Q: What does r2SCAN on HSE06 geometries give for the O–O complex ($\mathrm{O_{i}}$–$\mathrm{O_{i}}$) in polar orthorhombic HfO$_{2}$ (Pca2$_{1}$, No. 29) (charge +1, spin 1/2, about C1 symmetry, nucleus: O with 3 Hf at 2.06 to 2.18 Å, 3.36 Å from the atom with the most spin) (remark: this charge is never the stable one; the electron may be partly the host's own)?
A: The ¹⁷O quadrupolar coupling constant C$_{Q}$ is 1.56 MHz and the spin-up minus spin-down electron count in the atom's Voronoi cell is 0.023 electrons.

Q: What does r2SCAN on HSE06 geometries give for a vacancy of O next to a vacancy of O in theta-Al2O3 (C2/m) (charge +1, spin 1/2, on the O site with 3 Al at a mean 1.83 Å and the O site with 3 Al at a mean 1.79 Å, about C1 symmetry, nucleus: O with 3 Al at 1.76 to 1.88 Å, 1.78 Å from the atom with the most spin) (remark: this charge is never the stable one)?
A: The ¹⁷O quadrupolar coupling constant C$_{Q}$ is 4.02 MHz and the spin-up minus spin-down electron count in the atom's Voronoi cell is 0.029 electrons.